Simulation summary

RaMn2Bi2 (P-3m1) by r²SCAN -> ΔHf -0.44 eV atom⁻¹
Be3MnTe4 (I-42m) by HSE06 -> ΔHf -0.52 eV atom⁻¹
Tc2Pt (P-62m) by PBE -> ΔHf -0.16 eV atom⁻¹
NiMnO2 (R-3m) by r²SCAN -> ΔHf -1.53 eV atom⁻¹